DFT results

Ca- and Ta-codoped o-Hf₀.₅Zr₀.₅O₂ (Pca2₁), Ca at 3.12% and Ta at 6.25% of the cation sublattice, relaxed lattice parameters and positions (zero stress), one Zr₁₅Hf₁₄Ta₂CaO₆₄ SQS, no configurational averaging
functional: DFT-PBEsol
mean static dielectric constant at fixed strain: 24.7
clamped static relative permittivity along a (long axis): 21.8
static relative permittivity εr along the b axis at constant strain: 27.4
ε33^S (static, polar axis c): 24.9